formula & system & theory & shortest Mo-H distance [Å] \\
\hline
single Mo atom on freestanding graphene with a H-terminated four-atom hole (one C and its three neighbours), one H on each of 6 rim atoms & at the saddle point for penetration through the sheet & r2SCAN+rVV10 & 2.13 \\